DFT results

With optB88-vdW, we obtain for the (001) surface of Pd2Ge3 (space group Pnma) (9.5 Å film) a computed Eg of 0.00 eV.
Calculations on Ti4In9Hg (space group Pm) (close pair) with PET-MAD-S 1.6 (machine-learned potential) yield a pair binding energy (negative = bound) of 0.105 eV.
With DFT-r2SCAN, we obtain for the Zn_Ag defect in AgPdY₂ (space group No. 225) (1/8 substitution) a cell length a of 7.109 Å and a volume change per atom of -0.292 %.
Calculations on the neutral V_Ga defect (11-fold site) in BaGa₆Ni₄ (space group No. 187) (vs. pure elements, 33 atoms/cell) with DFT-r2SCAN yield a formation energy of 2.15 eV.